Calculated properties

wz-AlN with a cation-site B concentration of 16.7%, (0001) film at -1% biaxial strain, one quasi-random Al40B8N48 cell
functional: HSE06 on r2SCAN+rVV10 geometries
remark: this method missed its lab check
calculated bandgap (counting any defect levels): 5.91 eV

bulk polar (Pca21) HfO2, stress-free
functional: PBEsol on r2SCAN+rVV10 geometries
remark: not checked against measurements
calculated bandgap: 4.36 eV

vacancy-compensated Ca-doped Pca2₁ Hf0.5Zr0.5O2, Ca on 3.12% of cation sites and vacancies on 1.56% of O sites, (001) film at 0% biaxial strain, one quasi-random Zr16Hf15CaO63 cell, uniform polarization reversal with the polar and spacer layers swapping roles
functional: HSE06 on r2SCAN+rVV10 geometries
calculated bandgap (at the transition state): 5.46 eV

antipolar orthorhombic Hf0.5Zr0.5O2 (Pbca) with 6.25 cat.% La, 6.25 cat.% Al and charge-compensating oxygen vacancies (3.12% of O sites), stress-free, one quasi-random Hf14Zr14La2Al2O62 cell
functional: r²SCAN
remark: not checked against measurements
calculated bandgap (counting any defect levels): 4.17 eV

planar-constrained hexagonal h-GaN with 50% of the cations replaced by Sc, clamped to the wurtzite phase's (0001) plane at +3% biaxial strain, one quasi-random Ga24Sc24N48 cell
functional: LDA
remark: the same calculation in HSE06 missed its lab check
calculated bandgap (counting any defect levels): 1.28 eV

TiO2 in the rutile structure with Al on 2 of the Ti sites and 1 O site left vacant in 8 formula units, lowest arrangement found, (110) film strained 50% of the way to the lattice of MoO2, space group Cm
functional: GGA-PBEsol
remark: not checked against measurements
calculated bandgap: 2.17 eV

aluminum–yttrium co-doped tetragonal HfO2 (P42/nmc), on 6.25% and 6.25% of cation sites respectively, with 3.12% of O sites vacant as compensation, stress-free, one quasi-random Hf28Al2Y2O62 cell
functional: r2SCAN+rVV10
remark: not checked against measurements; the tetragonal cell is distorted, and is tetragonal only on average
calculated bandgap (counting any defect levels): 4.75 eV

perovskite polymorph of SrHfO3, (001) film at -3% biaxial strain, space group I4/mcm
functional: DD-PBE0 on r2SCAN+rVV10 geometries
remark: not checked against measurements
calculated bandgap: 6.28 eV